Computed values

We ran r²SCAN+rVV10 on thallous tungstate (Tl₂WO₄) in #164 and found that its energy of formation is -1.75 eV/atom. When Tl2WO4 (phase not stated) is measured, the formation enthalpy is -1159 kJ/mol (298 K).

When YMoO3 in Pnma is calculated with r²SCAN+U+rVV10, the largest atomic moment is 1.66 μB, the magnetisation is 0.00 T and the lead of parallel spins over the best other order is -64 meV per magnetic atom.

We ran r2SCAN meta-GGA on La₁₁V₄O₂₆ in #2 (remark: the magnetic order is undecided) and found that its net moment is 0.02 μB/atom.

When Al2AsP in R3m is calculated with derived from AMSET without the carriers' screening of phonons (r²SCAN's bands fitted to HSE06's, with spin-orbit coupling), and from the phonons' Boltzmann equation (r²SCAN), the peak figure of merit with electrons at 600 K for the lattice scaled from 300 K is 0.0485.

When chalcopyrite BeSiAs₂ is calculated with Boltzmann equation in r²SCAN+rVV10, the share of the lattice thermal conductivity that is tunnelling between modes at 300 K by the Boltzmann equation in r2SCAN is 0.34 %, the ratio of the best direction's lattice thermal conductivity to the worst's at 300 K by the Boltzmann equation in r2SCAN is 1.02, the lattice thermal conductivity in its worst direction at 300 K by the Boltzmann equation in r2SCAN is 126.68 W/(m K), the mean width of the phonons, as a share of their frequency, at 300 K by the Boltzmann equation in r2SCAN is 0.20 % and the mean lattice thermal conductivity in r2SCAN with dispersion forces at 300 K is 127.6 W/(m K).

When the (101̄) face of Cs₂SrP₂O₇ in #15 is calculated with r²SCAN+rVV10, the surface energy is 0.59 J/m2.

We ran r2SCAN meta-GGA on Zn₃TeS₂ in #9 and found that its energy of formation is -0.80 eV/atom.

We ran HSE06, on the structure from r²SCAN+U on γ-cobalt(II) metavanadate and found that its electronic permittivity is 5.12.

When A15 Nb₃Te is calculated with the bands' velocities (r²SCAN, with PBEsol's spin-orbit correction), the plasma energy in r2SCAN, with any correction for spin-orbit coupling is 4.53 eV.

We ran DD-RSH-CAM with spin-orbit coupling on ZnBe₂S₃ in #43 and found that its theoretical excess of the least direct gap over the band gap by DD-RSH-CAM is 0.00 eV.

When lanthanum cobalt manganese oxide (La₂CoMnO₆) in #12 is calculated with r2SCAN meta-GGA, the energy of formation is -2.83 eV/atom.

We ran a photodiode's simulation (drift-diffusion, with HSE06's gap and AMSET on r²SCAN's bands) on h-yttrium indate and found that its photodiode bandwidth is 16.46 GHz, its bandwidth-efficiency product is 16.46 GHz, its saturation current density is 1954.8 A/cm² and its quantum efficiency at 213 nm is 100 %.